Calculated properties

## Σ = 5 (310) symmetric tilt boundary about [001] in fcc copper decorated with substitutional titanium, areal density of 1 Ti per 0.20 nm² of interface, extension normal to the interface at 0 K, in-plane cell vectors frozen, 40-site bicrystal, minimum width 3.6 Å, interfaces 12 Å apart, strain relative to the Ti-free bicrystal length, tensile stress positive
RPBE results
remark: not fully relaxed
normal stress σ_n (ε = 22.5%): 11.4 GPa
normal stress σ_n (ε = 24%): 11.6 GPa